DFT results

ωB97M-V//ωB97X-D3(BJ) gives the reaction AlCl2(NH3)⁺(g) → AlCl(NH3)⁺(g) + Cl(g) (remark: not checked against measurements) a fragmentation energy at 0 K of 4.89 eV.

ωB97M-V//ωB97X-D3(BJ) predicts that the Cl⁻ + AsF dissociation channel of isolated AsFCl⁻ (remark: not checked against measurements) has a fragmentation energy at 0 K of 1.21 eV.

ωB97M-V//ωB97X-D3(BJ) gives the gas-phase dissociation SeMe(NHMe)⁻ (in loosely held pieces) → SeMe + NHMe⁻ (remark: not checked against measurements; the ion is at best metastable) a fragmentation energy at 0 K of 1.73 eV.

ωB97M-V//ωB97X-D3(BJ) gives the gas-phase dissociation AlCl3⁺ → AlCl2 + Cl⁺ (remark: not checked against measurements) a fragmentation energy at 0 K of 6.61 eV.